First-principles data

- hafnium aluminum nitride (Hf$_{11}$AlN$_{16}$) (P$\bar{4}$m2, No. 115): HSE (remark: doubtful: the moment doesn't fit the electron count, so bands are partly filled on this k-mesh) computed widest gap near the Fermi level 1.815 eV, computed gap between filled and empty levels 0.000 eV, largest spin moment on one atom 0.058 μB
- brucite H$_{2}$MgO$_{2}$ (P$\bar{3}$m1, No. 164): vdW-DF computed widest gap near the Fermi level 4.896 eV, computed gap between filled and empty levels 4.896 eV
- Zr3HfO8 (Amm2): PBE0@PBE computed widest gap near the Fermi level 6.881 eV, computed gap between filled and empty levels 6.881 eV
- indium gallium aluminum phosphide (In$_{4}$GaAlP$_{6}$) (Pm, No. 6): r²SCAN computed widest gap near the Fermi level 1.247 eV, computed gap between filled and empty levels 1.247 eV
- γ-HMnO$_{2}$ (P2$_{1}$/c, No. 14): GGA-PBEsol computed widest gap near the Fermi level 0.749 eV, computed gap between filled and empty levels 0.749 eV
- ScBiSb$_{2}$Te$_{6}$, lead at the antimony position (site 1 of 2) in a sheet, site fraction 1/4: HSE computed widest gap near the Fermi level 1.163 eV, computed gap between filled and empty levels 0.000 eV
- tungsten oxide (WO$_{3}$) (Im$\bar{3}$, No. 204): GGA-PBEsol computed widest gap near the Fermi level 0.516 eV, computed gap between filled and empty levels 0.516 eV [observed: WO3 (P21/c): band gap = 2.7 eV]
- BeCdHgSe3 (P3m1): r2SCANh computed widest gap near the Fermi level 1.199 eV, computed gap between filled and empty levels 1.199 eV